Simulation summary

Mg2Pt5CuB2 (space group P4/mbm) was studied in r2SCAN, where its nearest neighbours (Pt–B) equals 2.22 Å, its nearest neighbours (Mg–B) equals 2.53 Å and its nearest neighbours (Pt–Cu) equals 2.60 Å.